[RPBE] Ru monomer on Os(0001) (remark: the same calculation in r2SCAN+rVV10 missed its lab check on barriers; functionals disagree on its spin): E_a for hopping along the fast-diffusion direction = 0.582 eV
[PBEsol] lone Ir atom adsorbed on Rh(111) with both in-plane lattice constants expanded by 1.5% (remark: not checked against measurements; functionals disagree on its spin): E_a for hopping along the fast-diffusion direction = 0.320 eV